Computed values

| Formula | Space group | System | Theory | Result | experiment |
|---|---|---|---|---|---|
| Sr3Hf3Al16 | C2/m | - | AM05 | electronic density of states near the Fermi level (within about 0.4 eV) 0.410 states/eV per atom | - |
| AlBNP | P$\bar{6}$m2 | (0001) plane strained biaxially by -2.4%, remaining dimensions unchanged | DFT (LDA) | calculated E$_{g}$^dir 0.857 eV | - |
| rock-salt CsCl | Fm-3m | - | DFT-PBEsol | calculated E$_{gap}$ 4.89 eV | CsCl (Pm-3m): band gap = 8.3 eV |
| TlGa$_{3}$AlN$_{5}$ | R3m | - | DFT-r2SCAN | formation energy from the elements -0.47 eV per atom | - |